rev-vdW-DF2 predicts that the reaction CH3OH* → CH2OH* + H* on Ir(211) precovered with 1.6 acac per nm² (1.82 nm² cell, acac: acetylacetonate) (remark: this method missed its lab check on clean surfaces' barriers; the layer has a lower arrangement that the search missed; the layer rearranges into a higher form than its reference, and a lower one may exist; the search may have missed a lower arrangement of the layer) has a forward activation barrier from the adsorbed reactant of 0.66 eV and a reverse activation energy relative to the separately adsorbed products of 1.20 eV.

RPBE//rev-vdW-DF2 gives SiF$_{2}$I* dissociation to SiFI* + F* on the CoSi$_{2}$(110) surface exposing both Co and Si a forward activation barrier from the adsorbed reactant of 0.91 eV.